r2SCAN run on AlB4N5 [I-4m2], +1% uniaxial strain along [110] (remark: without LO-TO splitting) finished: ω_max(Γ) = 1206 cm^-1
optPBE-vdW run on In2TaTi3 [P-3m1] finished: density of states within about 0.2 eV of the Fermi energy = 0.784 states/eV per atom
PBEsol run on PbHf [Cmcm] finished: density of states within about 0.2 eV of the Fermi energy = 0.617 states/eV per atom, mean Fermi velocity ⟨vF⟩ = 3.367 10⁵ m/s
r2SCAN run on Cd3MgO4 [P-43m], +0.75% [110] uniaxial strain finished: mean atomic volume = 15.1 Å^3/atom
PET-OMat-S (machine-learned potential) run on FeNbTi [Imma] (remark: without LO-TO splitting) finished: ω_max(Γ) = 355 cm^-1
HSE06+D3 run on GaBrI2 [Cm], same cell size and shape as AlBrI2 finished: calculated band gap Eg = 2.76 eV
SOGGA11 run on BiAcNa2Se4 [P2/m] finished: CBM effective mass = 0.33 mₑ
BEEF-vdW run on MoZrS3Te [P3m1] finished: net magnetic moment μ = 0.00 Bohr magnetons per atom
PET-OMat-S (machine-learned potential) run on Ga2InAlN2As2 [Pm], (001)-plane biaxial strain: +1.5% finished: energy difference ΔE with respect to the unstrained lattice = 4.465 meV/atom, mean biaxial stress (tension positive) = 2.598 GPa
PBEsol run on Cu3RhTi4 [P4mm] finished: mean atomic volume = 14.1 Å^3/atom
MACE-MPA-0 (machine-learned potential) run on In2Sb [P6_3/mmc], same cell size and shape as In2Bi finished: minimum optical phonon frequency ω_min at the Γ point (imaginary modes negative) = -27.94 cm^-1
MACE-MPA-0+D3(BJ) (machine-learned potential) run on ZnCdI3Br [P1] finished: ΔHf = -0.90 eV atom⁻¹